DFT results

Formula; Case; Theory; Remark; Result
pristine (100) surface of TiN; "reaction TiBr4 → TiBr3* + Br* at a full inhibitor layer of butanethiol (bound by BuSH → C4H9S* + ½ H2; 5.6 per nm²), less one molecule per cell,, supercell area of 1.78 nm²"; rev-vdW-DF2//r2SCAN+rVV10; "not checked against measurements; other bonds change too; the inhibitors move aside, over an unknown barrier; the reference layer relaxed to a lower form"; reaction energy (from the separated reactants to the adsorbed products) -0.27 eV
bare Ru(0001); "reaction Ru(tmm)(CO)3 → C7H5O3Ru* + H* (by C-H scission; Ru(tmm)(CO)3 = tricarbonyl(trimethylenemethane)ruthenium) at a full inhibitor layer of 1,3-diisopropylimidazol-2-ylidene (bound by IiPr → C9H15N2* + ½ H2; 1.9 per nm²), 1.57 nm² cell, gas at 10 Pa"; transition-state theory on r2SCAN+rVV10; "not checked against measurements; the inhibitors move aside, over an unknown barrier; with estimated vibrations"; "Arrhenius activation energy of the reaction from the adsorbed state (250 °C) 0.76 eV; log10 of the prefactor of the reaction from the adsorbed state in s⁻¹ (250 °C) 12.5; log10 of the rate constant of the reaction from the adsorbed state in s⁻¹ (250 °C) 5.2; log10 of the reverse rate constant in s⁻¹ (250 °C) 6.2; log10 of the reaction probability per collision (250 °C) -8.8"
SiO₂ (amorphous, 4.1 surface F per nm²); reaction F* + MoOCl4 → Cl* + MoOFCl3, supercell area of 1.45 nm²; optB88-vdW//r2SCAN+rVV10; "not checked against measurements; one patch of a glass that a learned potential made; the slab has a lower form"; "reaction energy (from the separated reactants to the adsorbed products) -0.05 eV; reaction energy (from the separated reactants to the separated products) 0.40 eV; desorption energy of the gaseous product 0.46 eV"
a-MoO₃ surface (4.1 OH nm⁻²) representing the native oxide of molybdenum; "reaction C4H9S* + H2 → BuSH + H* at a full inhibitor layer of butanethiol (bound by BuSH + OH* → C4H9S* + H2O; 4.1 per nm²), cell footprint 1.46 nm², gas pressure set to 10 Pa"; transition-state theory on r2SCAN+rVV10; "this method missed its lab check on layers' densities and losses; a lower path may exist; one patch of a glass that a learned potential made; the loss may only thin the layer"; "log10 of the net rate per site in s⁻¹, ignoring competing reactions (150 °C) -13.5; log10 of the net rate per site in s⁻¹, ignoring competing reactions (250 °C) -10.4; log10 of the net rate per site in s⁻¹, ignoring competing reactions (350 °C) -8.3; log10 of the net rate per site in s⁻¹, ignoring competing reactions (450 °C) -6.8"
bare W(110) slab; "reaction C6H5S* + H2 → PhSH + H* at a full inhibitor layer of benzenethiol (bound by PhSH → C6H5S* + ½ H2; 2.0 per nm²), cell footprint 1.48 nm², gas pressure set to 10 Pa"; transition-state theory on optB88-vdW//r2SCAN+rVV10; r2SCAN+rVV10 missed its lab check on layers' densities and losses; "Arrhenius activation energy of desorption of the gaseous product (250 °C) 2.27 eV; log10 of the rate constant of desorption of the gaseous product in s⁻¹ (250 °C) -3.1"
bare Cu(111) slab; "reaction Ru(chd)(CO)3 → Ru(chd)(CO)2* + CO* (Ru(chd)(CO)3 = tricarbonyl(1,3-cyclohexadiene)ruthenium) at a full inhibitor layer of pyridine (bound by pyridine → C5H4N* + ½ H2; 4.7 per nm²), less one molecule per cell,, cell footprint 1.48 nm², gas pressure set to 10 Pa"; transition-state theory on r2SCAN+rVV10; "not checked against measurements; an unconfirmed saddle; the inhibitors move aside, over an unknown barrier; with estimated vibrations"; "Arrhenius activation energy of the reaction from the adsorbed state (250 °C) 1.23 eV; log10 of the prefactor of the reaction from the adsorbed state in s⁻¹ (250 °C) 12.5; log10 of the rate constant of the reaction from the adsorbed state in s⁻¹ (250 °C) 0.7; log10 of the reverse rate constant in s⁻¹ (250 °C) 12.2; log10 of the forward rate per site in s⁻¹, ignoring the reverse reaction (250 °C) -7.9"
amorphous HfO2 with 6.7 OH per nm²; reaction O-H* + Ge2H6 → O-GeH3* + GeH4, 1.19 nm² cell; HSE06-D3(BJ)//r2SCAN+rVV10; "r2SCAN+rVV10 missed its lab check on barriers; a higher saddle may lie on the way; an approximate top, which may be no true saddle; one patch of a glass that a learned potential made"; "activation barrier (from the adsorbed state) 1.07 eV; transition-state energy (relative to the separated reactants) 0.24 eV"
amorphous Si₃N₄ surface with 4.3 NH₂ nm⁻² and 4.3 NH nm⁻²; "bis(ethylcyclopentadienyl)ruthenium adsorbed on a full inhibitor layer of phenol (bound by phenol → C6H5O* + H*; 1.7 per nm²), supercell area of 1.16 nm²"; r2SCAN+rVV10; "not checked against measurements; one patch of a glass that a learned potential made; the slab has a lower form"; molecular adsorption energy (negative if bound) -1.07 eV